orthorhombic Sn2PtCdO6 in Cmmm, +0.75% uniaxial strain parallel to [001]; r²SCAN+SOC; DOS within ~0.2 eV of EF 0.067 states/eV per atom